[r²SCAN+SOC] AlCo2Ta2Sb (I-42d, tetragonal): r2SCAN gap with the coupling = 1.05 eV
[r2SCAN meta-GGA] GaIrRhMg (F-43m, cubic): electrons per atom (filled shells, Rh 4d) = 8.6, band centre from the Fermi level (filled shells, Rh 4d) = -2.30 eV, electrons per atom (filled shells, Ir 5d) = 8.3, band centre from the Fermi level (filled shells, Ir 5d) = -2.44 eV, electrons per atom (filled shells, Ga 4s) = 1.2, band centre from the Fermi level (filled shells, Ga 4s) = -7.36 eV
[r²SCAN+rVV10] CuC4N2H4Cl2 (C2/m, monoclinic): electrons per atom (filled shells, Cu 3d) = 9.3, band centre from the valence band top (filled shells, Cu 3d) = -2.16 eV, electrons per atom (filled shells, C 2p) = 2.4, band centre from the valence band top (filled shells, C 2p) = -5.52 eV, electrons per atom (filled shells, N 2p) = 3.2, band centre from the valence band top (filled shells, N 2p) = -5.28 eV
[r2SCAN meta-GGA] Sc2SiTe (R-3m, rhombohedral): shear modulus = 44.1 GPa, Young's modulus = 110 GPa, Poisson ratio = 0.24, density = 4.40 g/cm³, hydrostatic bulk modulus = 71.6 GPa, universal anisotropy index = 0.56